DFT results

## ordered CdSe₀.₅Te₀.₅ (R3m)
SG4 results
volume: 31.2 Å^3/atom

## iron aluminum silicide (Fe₂AlSi) (P4/mmm), -3.6% biaxial strain in the (100) plane, other dimensions held
r2SCAN meta-GGA results
frequency of the lowest Γ-point optical mode (negative values denote imaginary frequencies): 253.3 cm-1

## GaAl₃In₂As₄P₂ (Cm)
HSE06 hybrid DFT results
volume: 23.8 Å^3/atom

## barium scandium zirconium oxide (Ba₂ScZrO₆) (Fm3̄m)
r2SCAN meta-GGA results
remark: without LO-TO splitting
top zone-centre optical mode: 746 cm-1

## zirconium palladium aluminum antimonide (Zr₂Pd₂AlSb) (I4̄2d)
TASK results
calculated bandgap: 0.82 eV

## mercury tin selenide (HgSnSe₂) (P4/mmm)
HSE06 hybrid DFT results
remark: without LO-TO splitting
top zone-centre optical mode: 125 cm-1

## rubidium gold iodide (Rb₂AuI) (Fm3̄m)
r2SCAN meta-GGA results
ΔHf: -1.05 eV per atom

## vanadium aluminum fluoride (VAl₂F₄) (I4/mmm)
HSE06 hybrid DFT results
C11: 157.4 GPa
C12: 36.84 GPa
C13: 15.03 GPa
C33: 139.0 GPa
C44: 19.15 GPa
maximum atom-resolved spin moment: 1.902 Bohr magnetons